Simulation summary

Pt14AlGe (P4/mmm, No. 123) | r2SCAN meta-GGA | theoretical density: 19.38 g/cc | decomposition energy ΔEd (compound minus competing phases): 28 meV/atom | cohesive energy (E_coh): 5.68 eV/atom | total DOS at the Fermi energy: 1.16 per eV per atom